Computed values

Mg2Pt2TlHgSi2 [P3m1], +2.4% (0001) biaxial strain, out-of-plane dimension fixed; PBE (remark: doubtful); energy relative to the unstrained cell: 10.71 meV/atom
Sc2InGaO6 [R3], +3% strain along the [1-100] axis, no transverse cell relaxation; HSE03; calculated smallest direct gap: 4.427 eV
InGaPAs [Cm]; PBE0@PBE; calculated band gap: 1.78 eV
Sn3GeSSe7, two-dimensional crystal, in-plane ε_xx = ε_yy = -1%; HSE06+D3(BJ); calculated band gap: 1.13 eV
Ba2ZrNbO6 [P4/mmm]; SevenNet-l3i5 (machine-learned potential); lowest optical phonon at the zone centre (negative if imaginary): 72.50 cm⁻¹
cubic rubidium cadmium fluoride, applied [001]–[110] shear of +0.75%; HSE06@PBE; calculated band gap: 5.14 eV
InAlSb2 [P3m1], -1% biaxial strain in the (0001) plane; PET-OMAD-S+D3(BJ) (machine-learned potential); volume: 30.2 Å³ per atom
CaPdF6 [R-3], biaxially strained by -3% in the (0001) plane; PBEsol; energy relative to the unstrained cell: 3.304 meV/atom; mean in-plane stress, positive in tension: -0.809 GPa